Simulation summary

Sc4O3S3 [R32], neutral Sc interstitial, 30-atom cell, from the pure elements / GGA-PBEsol (remark: doubtful: the cell isn't fully relaxed) / formation energy E_f -0.7 eV
MgO [Fm-3m], neutral O vacancy, 54-atom cell, Mg-rich / SevenNet-0 (machine-learned potential) / formation energy E_f 2.0 eV
MgZn2O3 [P3m1], neutral vacant zinc site (site 4 of 4), 36-atom simulation cell, with respect to the elemental phases / vdW-DF-cx (remark: doubtful: it includes the strain energy of another functional's geometry) / formation energy E_f 6.2 eV
K2TaNbO6 [Fm-3m], neutral vacant niobium site, 40-atom simulation cell, with respect to the elemental phases / r²SCAN / formation energy E_f 18.8 eV
CdHgSSe [R3m], neutral vacant sulfur site, -3% biaxial strain in the (0001) plane of the ordered structure, 28-atom supercell, referenced to the pure elements / TPSS (remark: doubtful: it includes the strain energy of another functional's geometry) / formation energy E_f 0.8 eV
ZrTa2C3 [P2/m], neutral vacant tantalum site (site 1 of 3), 24-atom simulation cell, with respect to the elemental phases / r²SCAN / formation energy E_f 5.2 eV
Bi5SbTe9 [Cm], neutral vacant tellurium site (site 2 of 6), 30-atom simulation cell, with respect to the elemental phases / SevenNet-0 (machine-learned potential) (remark: doubtful: it includes the strain energy of another functional's geometry) / formation energy E_f 1.1 eV
ordered Hf0.5Ti0.5N [P2/m], neutral interstitial hydrogen, 24-atom simulation cell, with respect to the elemental phases / rev-vdW-DF2 (remark: doubtful: it includes the strain energy of another functional's geometry) / formation energy E_f 2.0 eV
ordered GeS0.25Te0.75 [Pm], neutral antisite tellurium on the germanium sublattice (site 4 of 4), 32-atom simulation cell, with respect to the elemental phases / rSCAN (remark: doubtful: it includes the strain energy of another functional's geometry) / formation energy E_f 1.1 eV
ordered In0.5Ga0.5Te [R-3m], neutral antisite tellurium on the indium sublattice, 28-atom simulation cell, with respect to the elemental phases / PET-MAD-S 1.6 (machine-learned potential) / formation energy E_f 1.0 eV
magnesium alanate, neutral vacant aluminum site in a sheet, 44-atom simulation cell, with respect to the elemental phases / PBE+D3(BJ) (remark: doubtful: it includes the strain energy of another functional's geometry) / formation energy E_f 6.3 eV
ordered Ga0.4Al0.6Sb [Imm2], neutral antisite aluminum on the gallium sublattice, 30-atom simulation cell, with respect to the elemental phases / SevenNet-0 (machine-learned potential) / formation energy E_f -0.1 eV
Mo2S3Te [P3m1], neutral Mo-on-Te antisite, 24-atom cell, from the pure elements / PET-OMat-S (machine-learned potential) (remark: doubtful: it includes the strain energy of another functional's geometry) / formation energy E_f 3.5 eV
In3GaPSb3 [Amm2], neutral vacant phosphorus site, 32-atom simulation cell, with respect to the elemental phases / PET-OMAD-S (machine-learned potential) / formation energy E_f 1.9 eV
HfTaCN [R3m], neutral antisite carbon on the nitrogen sublattice, 28-atom simulation cell, with respect to the elemental phases / r²SCAN / formation energy E_f 1.1 eV
B20 PtAl [P213], neutral Al-on-Pt antisite, 32-atom cell, Pt-rich / GGA-PBEsol (remark: doubtful: it includes the strain energy of another functional's geometry) / formation energy E_f 4.0 eV